Simulation summary

polar orthorhombic (Pca21) Hf0.5Zr0.5O2 with Al on 6.25% of the cation sites and Ta on 6.25% of the cation sites, clamped to the polar phase's (001) plane at +2% biaxial strain, in its own lowest orientation, one quasi-random Hf14Zr14Al2Ta2O64 cell / HSE06 on r²SCAN+rVV10 geometries (remark: not checked against measurements) / E_rel (reference: monoclinic film): 75.5 meV per formula unit
orthorhombic antipolar ZrO2 (space group No. 61, Pbca) containing gadolinium on 12.5% of its cation sites and charge-balancing oxygen vacancies on 3.12% of its O sites, ε_xx = ε_yy = -2% referred to the polar phase's (001) plane, this phase's own lowest-energy orientation, one SQS realization, Zr28Gd4O62 / GGA-PBEsol (remark: not checked against measurements) / E_rel (reference: monoclinic film): -15.7 meV per formula unit
orthorhombic antipolar ZrO2 (space group No. 61, Pbca) containing calcium on 6.25% of its cation sites and charge-balancing oxygen vacancies on 3.12% of its O sites, ε_xx = ε_yy = -2% referred to the polar phase's (001) plane, this phase's own lowest-energy orientation, one SQS realization, Zr30Ca2O62 / r²SCAN+rVV10 (remark: not checked against measurements; the monoclinic phase is strongly distorted) / E_rel (reference: monoclinic film): -47.5 meV per formula unit